Crystal & Symmetry & Case & Functional & Result \\
\hline
AlCuPt2 & P4/mmm, tetragonal & scandium-on-platinum substitution, substituted fraction x = 1/16 & DFT-r2SCAN & lattice parameter a 3.974 Å; unit-cell parameter c 3.540 Å; ⟨dNN⟩ (dopant site, 12-fold coordination) 2.765 Å; ΔV/V (per-atom volumes) 1.626 % \\
Ca4Cu & P-421c & - & DFT-PBEsol & lattice parameter a 6.710 Å; unit-cell parameter c 7.257 Å \\
A15 Nb3Ge & Pm-3n & Rh substituting for Ge, 1 in 8 & DFT-r2SCAN & lattice parameter a 5.146 Å; ⟨dNN⟩ (dopant site, 12-fold coordination) 2.891 Å; ΔV/V (per-atom volumes) -0.069 % \\
AuHf4C2S & P-6m2, hexagonal & - & DFT-PBEsol & lattice parameter a 3.297 Å; unit-cell parameter c 12.96 Å \\
SnGe6Si & Amm2, orthorhombic & - & DFT-r2SCAN & lattice parameter a 4.077 Å; b-axis lattice constant 8.146 Å; unit-cell parameter c 11.53 Å \\
low-pressure magnesium boron nitride & - & germanium-on-boron substitution, substituted fraction x = 1/8 & DFT-HSE06 & lattice parameter a 3.541 Å; unit-cell parameter c 16.21 Å; ⟨dNN⟩ (dopant site, 2-fold coordination) 1.751 Å; ΔV/V (per-atom volumes) 1.575 % \\
Al2GaSb3 & Cc, monoclinic & tellurium-on-antimony substitution (site 1 of 3), with 16.7% tellurium & DFT-r2SCAN & lattice parameter a 7.537 Å; b-axis lattice constant 13.27 Å; unit-cell parameter c 7.610 Å; ⟨dNN⟩ (dopant site, 4-fold coordination) 2.765 Å; ΔV/V (per-atom volumes) 2.250 % \\
Ca4PAsBr2 & P2/m, monoclinic & chlorine-on-bromine substitution (site 2 of 2), substituted fraction x = 1/8 & DFT-r2SCAN & lattice parameter a 7.394 Å; b-axis lattice constant 4.268 Å; unit-cell parameter c 7.422 Å; ⟨dNN⟩ (dopant site, 6-fold coordination) 3.162 Å; ΔV/V (per-atom volumes) -0.726 % \\